{"compound": "boron adatom on a free-standing trigonal-prismatic (2H) MoS2 monolayer", "method": "rev-vdW-DF2", "remark": "the same atoms are lower as another defect; not checked against measurements", "q = 0 formation energy w.r.t. α-B [eV]": 3.46}